Simulation summary

DFT-r2SCAN run on Ag3BGa2O12Zn6 [I222] finished: distance from zinc to the furthest atom in its first coordination sphere = 2.010 Å
DFT-HSE06 run on CdZn2STe2 [C222], +2% biaxial strain in the (001) plane finished: distance from zinc to the furthest atom in its first coordination sphere = 2.695 Å, out-of-plane strain normal to (001) = -1.697 %
DFT-PBEsol run on ordered EuMg0.5Zn0.5Al3 [C222] finished: distance from zinc to the furthest atom in its first coordination sphere = 2.583 Å
DFT-r2SCAN run on GaMgPd4Zn2 [Cmmm], at p = 4 GPa finished: distance from zinc to the furthest atom in its first coordination sphere = 3.027 Å, volumetric strain = -2.509 %